{"formula": "gold silicide Au₃Si", "sg": "I4/mmm", "xc": "r²SCAN", "density ρ [g cm⁻³]": 15.11, "energy relative to competing phases [meV/atom]": 239, "cohesive energy of the solid [eV per atom]": 3.49, "electronic density of states at the Fermi level N(EF) [per eV per atom]": 0.22}
{"formula": "Ca₂Si₂AsP₃", "sg": "C2", "case": "(101)-oriented surface", "xc": "r²SCAN", "specific surface energy [J/m2]": 0.73}
{"formula": "cubic KClO₄", "xc": "r2SCAN+rVV10", "total magnetic moment per atom [μB/atom]": 0.00}
{"formula": "Ni₃In₄ intermetallic", "sg": "C2/m", "xc": "r²SCAN", "formation enthalpy [eV per atom]": -0.13}